Simulation summary

crystal, symmetry, case, method, remark, result
Y2FeC2, "C2/m, monoclinic", "(001)-oriented surface, 5.6 Å thin film", HSE06 hybrid DFT, doubtful: it includes the strain energy of another functional's geometry, surface energy σ 1.65 J m-2
Ga2AlN2P, "Imm2, orthorhombic", "(100)-oriented surface, 10.2 Å thin film", r2SCAN+SOC, -, calculated E_gap 2.04 eV